Calculated properties

When Pt(111) on La2O3(0001) (A-type sesquioxide structure) is calculated with r²SCAN+rVV10, the equilibrium interfacial distance d0 is 2.08 Å.
We ran r²SCAN+rVV10 on Pt3Sn(111) on PbF2(111) (fluorite structure) and found that its equilibrium interfacial distance d0 is 2.36 Å.
We ran r²SCAN+rVV10 on Pd(001) bonded to orthorhombic perovskite-structured LaGaO₃(120) and found that its equilibrium interfacial distance d0 is 1.61 Å.
When Co(0001) bonded to rock salt-structured BaO(001) is calculated with r²SCAN+rVV10, the equilibrium interfacial distance d0 is 2.56 Å.
We ran r²SCAN+rVV10 on Ir(111) on LaInO3(001) (orthorhombic perovskite structure) and found that its equilibrium interfacial distance d0 is 1.74 Å.
When Al(111) bonded to fluorite-structured SrF₂(110) is calculated with r²SCAN+rVV10, the equilibrium interfacial distance d0 is 2.56 Å.
When W(110) bonded to bixbyite-structured Y₂O₃(110) is calculated with r²SCAN+rVV10, the equilibrium interfacial distance d0 is 2.29 Å.
When Pt(001) bonded to Sr-terminated orthorhombic perovskite-structured SrZrO₃(010) is calculated with r²SCAN+rVV10, the equilibrium interfacial distance d0 is 2.37 Å.
When Tl(0001) bonded to TiO₂(110) (rutile type) is calculated with r²SCAN+rVV10, the equilibrium interfacial distance d0 is 2.19 Å.
We ran r²SCAN+rVV10 on V(110) bonded to rock salt-structured SrO(110) and found that its equilibrium interfacial distance d0 is 1.40 Å.
We ran r²SCAN+rVV10 on Au(001) bonded to scheelite-structured PbWO₄(101) and found that its equilibrium interfacial distance d0 is 2.56 Å.
When V(110) bonded to orthorhombic perovskite-structured LaScO₃(010) is calculated with r²SCAN+rVV10, the equilibrium interfacial distance d0 is 1.28 Å.